Simulation summary

AcZnGeI (space group R-3m) by r²SCAN+rVV10 → effective mass of conduction electrons within the a–b plane 0.15 m0, electron effective mass along [001] 1.8 m0
ordered CsI₀.₅Br₃.₅ (space group No. 139) by r²SCAN+rVV10 → effective mass of conduction electrons within the a–b plane 0.36 m0
PaMg₃Li₂Se₆ (space group No. 12) by DFT (r2SCAN) → electron effective mass at 2° from the a axis 3.8 m0, me*[010] 4.2 m0, effective mass of electrons at an angle of 2° to the normal of the ab plane 34 m0
CrV₃Sb₂P₆O₂₄ (space group No. 1) by r²SCAN+U → electron effective mass me* at 4° from c 18 m0
RbNbO3 (space group P-1) by DFT (r2SCAN) → electron effective mass at 2° from the a axis 3.4 m0, effective mass of electrons at an angle of 6° to the normal of the ab plane 17 m0, effective electron mass along a direction 7° from [010] 29 m0
FrCuVF6 (space group Imma) by r²SCAN+U → me*[100] 9.1 m0, electron effective mass along [001] 22 m0, me*[010] 48 m0
AgBO₂ (space group No. 122) by DFT (r2SCAN) → effective mass of conduction electrons within the a–b plane 0.46 m0, electron effective mass along [001] 0.56 m0
C₁₄H₃₂CaN₁₀O₁₆ (space group No. 2) by r²SCAN+rVV10 → me*[010] 2.7 m0
CuCeBaSe₂S (space group No. 63) by r²SCAN+rVV10 → me*[100] 0.42 m0, me*[010] 0.67 m0, electron effective mass along [001] 0.97 m0
Ca₃Rb₄H₁₀ (space group No. 139) by DFT (r2SCAN) → effective mass of conduction electrons within the a–b plane 0.57 m0, electron effective mass along [001] 32 m0
C₁₄H₈Br₂ (space group No. 15) by r²SCAN+rVV10 → effective electron mass along a* 2.1 m0, me*[010] 3.3 m0, electron effective mass along [001] 11 m0
Au₂Se₄O₁₁ (space group No. 15) by DFT (r2SCAN) → electron effective mass at 5° from the a axis 1.5 m0, me*[010] 2.3 m0, effective mass of electrons at an angle of 5° to the normal of the ab plane 5.4 m0
C8H7NO3 (space group Pc) by r²SCAN+rVV10 → electron effective mass at 24° from the a axis 2.4 m0, me*[010] 2.4 m0, effective mass mn* for electrons 11° away from [10−1] 29 m0
OsCrBaO₆ (space group No. 149) by DFT (r2SCAN) → effective mass of conduction electrons within the a–b plane 0.64 m0
BiNa₂AtO₆ (space group No. 14) by DFT (r2SCAN) → effective electron mass along a* 0.31 m0, me*[010] 0.50 m0, electron effective mass along [001] 0.76 m0
SmLiO₂ (space group No. 14) by DFT (r2SCAN) → electron effective mass at 2° from the a axis 0.80 m0, effective mass of electrons at an angle of 2° to the normal of the ab plane 1.5 m0, me*[010] 6.7 m0